First-principles data

Task: estimate the r2SCAN+rVV10 result for I1 In1 Pb2 Se2 (space group P3m1, trigonal).
Answer: atomic volume 32.3 Å^3/atom